DFT results

Formula	Space group	Case	Theory	Remark	Result
corundum (aluminum oxide)	-	hydrogen interstitial defect (H_i), q = -1, defect density 1×10²⁰ cm⁻³, without phonon-carrier scattering, orientational average	PBEsol (partly with r2SCAN force constants) + T-matrix and Boltzmann transport	the same calculation in r2SCAN missed its lab check on dopants that give free carriers; the defect's scattering is probably a little low	relative reduction in κph (300 K) 13 %; increase in thermal resistivity at 300 K 4.0 m K/kW
diamond cubic Si	Fd-3m	interstitial Fe, neutral, 2 unpaired electrons, 1e20 defects/cm³	PBEsol (partly with r2SCAN force constants) + T-matrix and Boltzmann transport	the same calculation in r2SCAN missed its lab check; leaves out scattering by the defect's spin or reorientation; from a small supercell, whose images affect the defect strongly	relative reduction in κph (300 K) 41 %; increase in thermal resistivity at 300 K 5.2 m K/kW
β-silicon nitride	-	oxygen interstitial defect (O_i), neutral defects, 1 × 10²⁰ cm⁻³, directionally averaged	r2SCAN + T-matrix and Boltzmann transport	this method missed its lab check; this method makes the pure crystal's conductivity far too high; a defect's relative effect may be much too large	relative reduction in κph (300 K) 34 %
α-gallium nitride	-	molybdenum at the gallium position (Mo_Ga), defect conc. 1E20/cm3, q = +1, 2 unpaired e⁻, directional avg., excl. free-carrier scattering	PBEsol (partly with r2SCAN force constants) + T-matrix and Boltzmann transport	the same calculation in r2SCAN missed its lab check on dopants that give free carriers; the defect's scattering is probably a little low; leaves out scattering by the defect's spin or reorientation; from a small supercell, whose images affect the defect strongly	relative reduction in κph (300 K) 42 %; increase in thermal resistivity at 300 K 3.2 m K/kW
zincblende silicon carbide	-	iron at the silicon position (Fe_Si), neutral, defect concentration 1 × 10²⁰ cm⁻³	PBEsol (partly with r2SCAN force constants) + T-matrix and Boltzmann transport	the same calculation in r2SCAN missed its lab check; may not be converged in the phonon mesh; from a small supercell, whose images affect the defect strongly	relative reduction in κph (300 K) 45 %; increase in thermal resistivity at 300 K 1.7 m K/kW
cubic aluminum arsenide	-	germanium at the arsenic position (Ge_As), defect charge -1, concentration 1e20 cm⁻³, carrier-phonon scattering not included	HSE06 (partly with r2SCAN force constants) + T-matrix and Boltzmann transport	the same calculation in r2SCAN missed its lab check on dopants that give free carriers; the defect's scattering is probably a little low; the change in the bonds probably reaches beyond the atoms calculated	relative reduction in κph (300 K) 17 %; increase in thermal resistivity at 300 K 2.1 m K/kW
carbon	No. 227	substitutional potassium (K_C), q = +1, S = 2/2, without phonon–carrier scattering, n_def = 1×10²⁰ cm⁻³	r2SCAN + T-matrix and Boltzmann transport	this method missed its lab check on dopants that give free carriers; leaves out scattering by the defect's spin or reorientation	relative reduction in κph (300 K) 76 %; increase in thermal resistivity at 300 K 1.4 m K/kW
c-boron nitride	-	tantalum at the boron position (Ta_B), charge q = 0, 2S = 2, n_def = 1×10²⁰ cm⁻³	PBEsol (partly with r2SCAN force constants) + T-matrix and Boltzmann transport	the same calculation in r2SCAN missed its lab check; leaves out scattering by the defect's spin or reorientation; rough, as a distortion around the defect is nearly unstable; the force constants are rough	relative reduction in κph (300 K) 64 %; increase in thermal resistivity at 300 K 2.0 m K/kW